Crystal, System, Functional, Remark, Result
"C2H5 on the Al-terminated CuAl2(001) slab (θ phase, initial N adatom density 10.9 per nm²)", simulation cell of 1.46 nm² in the surface plane, rev-vdW-DF2, the surface itself rearranges; may include a further rebuilding of the surface, nearest-neighbour C_ads–Al_surf distance 2.00 Å; length of the longest C-H bond within the adsorbed species 1.11 Å; r(C–C) within the adsorbate 1.54 Å
CH2C(C)CH adsorbed on the (100) facet of RuAl with Al as the terminating layer, -, rev-vdW-DF2, -, nearest-neighbour C_ads–Al_surf distance 1.89 Å; nearest-neighbour C_ads–Ru_surf distance 2.06 Å; maximum C-C bond length within the adsorbate 1.46 Å; length of the longest C-H bond within the adsorbed species 1.10 Å
CH2CH on the Al/Ni-terminated (110) surface of NiAl, -, rev-vdW-DF2, -, nearest-neighbour C_ads–Al_surf distance 1.98 Å; nearest-neighbour C_ads–Ni_surf distance 2.11 Å; length of the longest C-H bond within the adsorbed species 1.14 Å; r(C–C) within the adsorbate 1.41 Å
CHCCC adsorbed on the (110) facet of Al3Ta with Al as the terminating layer, -, rev-vdW-DF2, -, nearest-neighbour C_ads–Al_surf distance 1.94 Å; nearest-neighbour C_ads–Ta_surf distance 2.30 Å; maximum C-C bond length within the adsorbate 1.44 Å; internal C-H bond length of the adsorbate 1.10 Å
CH3CH2CH2CH on the Al/Sc-terminated (111) surface of Al3Sc, -, rev-vdW-DF2, -, nearest-neighbour C_ads–Al_surf distance 2.11 Å; nearest-neighbour C_ads–Sc_surf distance 2.26 Å; nearest-neighbour H_ads–Sc_surf distance 2.13 Å; r(C–C) within the adsorbate 1.53 Å
CH3CCH3 adsorbed on the (110) facet of Al3Ti with Al as the terminating layer, -, rev-vdW-DF2, -, nearest-neighbour C_ads–Al_surf distance 2.02 Å; length of the longest C-H bond within the adsorbed species 1.11 Å; r(C–C) within the adsorbate 1.53 Å